Computed values

Calculations on an ordered monolayer of the amine C12H27N (R-NH2 → RNH2*, R = dodecyl) on bare rutile SnO2(110) (2-molecule cell, 3.11 molecules/nm²) with rev-vdW-DF2 (remark: this kind of calculation missed its lab check; sensitive to the slab's thickness; such tilts were far too large) yield a mean tilt angle θ of the tails relative to the surface normal of 59 degrees.